First-principles data

Cr4Rh7Pt in P-1 was studied in r2SCAN, where its Cr 3d contribution to N(E_F) in states per eV per Cr atom equals 0.76, its Rh 4d contribution to N(E_F) in states per eV per Rh atom equals 0.81 and its Pt 5d contribution to N(E_F) in states per eV per Pt atom equals 0.59.
Within r2SCAN+U+rVV10, Rb3Fe2Cl9 in P-3m1, trigonal is found to have an EFG tensor eigenvalue V_zz for Fe of 2.60 ×10²¹ V/m² and a Fe quadrupolar asymmetry parameter η_Q of 0.00.
Within r2SCAN, Ti4Ir5In in P4/mmm, tetragonal is found to have a mean atoms-in-molecules (AIM) charge on Ti of 1.57 e, a mean atoms-in-molecules (AIM) charge on Ir of -1.40 e and a mean atoms-in-molecules (AIM) charge on In of 0.74 e.
CaYBiSe4 in P2/m, monoclinic was studied in HSE06, where its calculated E_g^dir equals 2.01 eV, its bandgap calculated with spin–orbit coupling (SOC) equals 1.63 eV and its calculated minimum vertical band gap in the presence of SOC equals 1.95 eV.